Computed values

Q: What does r2SCAN give for a Ga atom (bonded to 4 O; 3.12 Å from the defect) at an O vacancy (charge 0; the missing O was bonded to 1 In and 2 Zn; nearest metals In at 2.0 Å, Zn at 2.2 Å, Zn at 2.6 Å, Ga at 3.1 Å and Ga at 3.3 Å) in amorphous InGaZnO4 of low density (4.75 g/cm³) (remark: not checked against measurements; a learned potential made the glass; includes a lasting rearrangement of the glass; with the core hole its sign may differ)?
A: The initial-state Ga 1s binding energy relative to the average for gallium in the defect-free film is -0.05 eV and the initial-state ΔBE(Ga 1s) vs. the same atom without the defect is 0.21 eV.